Simulation summary

HgZn5S4Te2 (R3) was studied in HSE06 hybrid DFT (remark: without LO-TO splitting), where its top zone-centre optical mode equals 308 1/cm.
Li2InGaO4 (I-4) (at 6 GPa) was studied in B3PW91, where its computed Eg (direct) equals 4.313 eV.
triclinic AuPSe4 (P-1, triclinic) was studied in r2SCAN+D3(BJ), where its harmonic mean of the directional hole effective masses equals 1.478 m_e.
Within r2SCAN meta-GGA, hexagonal CCuNSe (P6_3mc, hexagonal) is found to have a static dielectric constant κ of 5.4.